First-principles data

Crystal  Symmetry  Method  Magnetic moment [μB/atom]
CsRb2NpF8  I-4m2  r²SCAN+U  0.17